r2SCAN gives an O atom (bonded to 1 In, 1 Ga and 1 Zn; 3.72 Å from the defect) at interstitial H (charge -1; as H on metal; nearest metals Zn at 1.6 Å, Ga at 1.7 Å, Zn at 3.0 Å, Zn at 3.2 Å and Ga at 3.3 Å) in amorphous InGaZnO4 (a-InGaZnO4) (remark: such values missed their lab check; a learned potential made the glass; usually not the lowest form at this charge) a ¹⁷O quadrupole coupling C_Q (eQV_zz/h) of 5.04 MHz and a η (EFG) of 0.82.